With r2SCAN-D4/SMD//B3LYP-D4, we obtain for Ge–Si hydrolysis (cluster: GeF$_{3}$-SiH$_{3}$, model for: SiGe, reagent and solvent: water) (model with 3 extra explicit waters, reacting associatively in pure water) (remark: this method missed its lab check) a Gibbs energy of the reactant complex relative to the separated reactants (25 °C) of 11.5 kJ/mol, a Gibbs energy of the intermediate relative to the separated reactants (adduct, 25 °C) of 3.8 kJ/mol, a Gibbs energy of the second transition state relative to the separated reactants (Ge-Si breaks and 2 H transfers, 25 °C) of 157.5 kJ/mol and a Gibbs energy of the product complex relative to the separated reactants (25 °C) of -13.3 kJ/mol.
With PBE0-D3(BJ)/SMD//B3LYP-D4, we obtain for hydrolysis of the Si–Si bond in the SiGe cluster model SiH$_{2}$(OH)-Si(GeH$_{3}$)$_{3}$ in aqueous solution (pure water, 3 explicit water molecules added, direct reaction, no adduct formed) (remark: this method missed its lab check) a Gibbs energy of the reactant complex relative to the separated reactants (25 °C) of 11.7 kJ/mol, a Gibbs energy of the first transition state relative to the separated reactants (Si-O forms, Si-Si breaks and 2 H transfers, 25 °C) of 83.0 kJ/mol, a Gibbs energy of the intermediate relative to the separated reactants (with the bond broken and a new group on the center, 25 °C) of 58.4 kJ/mol and a Gibbs energy of the product complex relative to the separated reactants (25 °C) of -54.2 kJ/mol.
Calculations on the aqueous cleavage of the Si-As bond of Si(OH)3-AsH2 (a cluster model of arsenic-doped silicon) by F⁻ (associative pathway, 3 additional explicit waters, etchant concentration 1 mol/L) with r2SCAN-D4/SMD//B3LYP-D4 (remark: this method missed its lab check) yield a Gibbs energy of the reactant complex relative to the separated reactants (25 °C) of 5.9 kJ/mol, a Gibbs energy of the first transition state relative to the separated reactants (Si-F forms, 25 °C) of 35.8 kJ/mol, a Gibbs energy of the first intermediate relative to the separated reactants (adduct, 25 °C) of 27.6 kJ/mol, a Gibbs energy of the second intermediate relative to the separated reactants (with the bond broken and a new group on the center, 25 °C) of -12.0 kJ/mol, a Gibbs energy of the third transition state relative to the separated reactants (H transfer, 25 °C) of -5.1 kJ/mol and a Gibbs energy of the product complex relative to the separated reactants (25 °C) of -54.2 kJ/mol.
With ωB97M-V/SMD//B3LYP-D4, we obtain for aqueous-phase scission of the gallium–antimony bond in GaCl$_{2}$(H$_{2}$O)-SbH$_{2}$ (a molecular model for GaSb) by the OH⁻ ion (hydrolytic pathway, 1 M etchant, 3 added explicit waters) (remark: this method missed its lab check; includes the metal's uptake of water; the metal may hold too few waters) a Gibbs energy of the reactant complex relative to the separated reactants (25 °C) of -61.5 kJ/mol, a Gibbs energy of the transition state relative to the separated reactants (Ga-O forms, Ga-Sb breaks and 2 H transfers, 25 °C) of 109.4 kJ/mol and a Gibbs energy of the product complex relative to the separated reactants (25 °C) of -50.7 kJ/mol.
Calculations on the aqueous cleavage of the Ga-O bond of Ga(OH)2(H2O)-OSi(OH)3 (a cluster model of a silicate of Ga) by water (model with 3 extra explicit waters, bond hydrolysis in pure water) with LC-ωPBE-D3(BJ)/SMD//B3LYP-D4 (remark: this method missed its lab check; includes the metal's uptake of water; the metal may hold too few waters; forms with a further bridge, which can be much lower, were left out) yield a Gibbs energy of the reactant complex relative to the separated reactants (25 °C) of -16.2 kJ/mol and a Gibbs energy of the product complex relative to the separated reactants (25 °C) of 3.3 kJ/mol.
With LC-ωPBE-D3(BJ)/SMD//B3LYP-D4, we obtain for aqueous-phase scission of the silicon–germanium bond in SiH(GeH$_{3}$)(SiH$_{3}$)-GeH$_{3}$ (a molecular model for SiGe) by the OH⁻ ion (explicit solvation by 3 extra waters, 1 molar etchant, direct channel, not via an adduct) (remark: this method missed its lab check) a Gibbs energy of the reactant complex relative to the separated reactants (25 °C) of 29.1 kJ/mol, a Gibbs energy of the first transition state relative to the separated reactants (Si-O forms, Si-Ge breaks and H transfer, 25 °C) of 74.5 kJ/mol, a Gibbs energy of the intermediate relative to the separated reactants (with the bond broken and a new group on the center, 25 °C) of 46.3 kJ/mol, a Gibbs energy of the second transition state relative to the separated reactants (H transfer, 25 °C) of 49.4 kJ/mol and a Gibbs energy of the product complex relative to the separated reactants (25 °C) of -32.0 kJ/mol.
With LC-ωPBE-D3(BJ)/SMD//B3LYP-D4, we obtain for HCl-mediated Si–O bond scission in the SiO$_{2}$ model cluster Si(OH)F$_{2}$-OSiH$_{3}$ in water (1 M pre-complexed etchant, +3 explicit H2O, associative route) (remark: this method missed its lab check) a Gibbs energy of the reactant complex relative to the separated reactants (25 °C) of 18.3 kJ/mol, a Gibbs energy of the first transition state relative to the separated reactants (Si-Cl forms, 25 °C) of 51.6 kJ/mol, a Gibbs energy of the intermediate relative to the separated reactants (adduct, 25 °C) of 46.5 kJ/mol, a Gibbs energy of the second transition state relative to the separated reactants (Si-O breaks and H transfer, 25 °C) of 84.9 kJ/mol and a Gibbs energy of the product complex relative to the separated reactants (25 °C) of 55.1 kJ/mol.
With ωB97M-V/SMD//B3LYP-D4, we obtain for Si nitride Si-N bond cleavage by HF$_{2}$⁻ (Si(NH$_{2}$)$_{2}$(OH)-NHSiH$_{3}$ cluster, aqueous phase) (associative pathway, 3 additional explicit waters, etchant concentration 1 mol/L) (remark: this method missed its lab check) a Gibbs energy of the reactant complex relative to the separated reactants (25 °C) of 16.3 kJ/mol, a Gibbs energy of the first transition state relative to the separated reactants (Si-F forms, 25 °C) of 38.9 kJ/mol, a Gibbs energy of the first intermediate relative to the separated reactants (adduct, 25 °C) of -33.8 kJ/mol, a Gibbs energy of the second intermediate relative to the separated reactants (adduct, 25 °C) of 48.1 kJ/mol, a Gibbs energy of the third intermediate relative to the separated reactants (adduct, 25 °C) of 8.7 kJ/mol and a Gibbs energy of the product complex relative to the separated reactants (25 °C) of -47.2 kJ/mol.